Simulation summary

- amorphous indium gallium zinc oxide with an atomic ratio of In:Ga:Zn = 2:2:1, O atom (bonded to 2 In, 1 Ga and 1 Zn at 1.85 to 2.35 Å), defect-free, quenched sample 3: LAK on r2SCAN geometries (remark: such values missed their lab check; a learned potential made the glass) nuclear quadrupole coupling constant C_Q of ¹⁷O -1.75 MHz
- gas-phase dissociative electron attachment e⁻ + NiH(acac) → Ni(acac) + H⁻, acac: acetylacetonato: B2GP-PLYP-D3(BJ)//ωB97X-D3(BJ) (remark: not checked against measurements) thermochemical threshold at 0 K 1.28 eV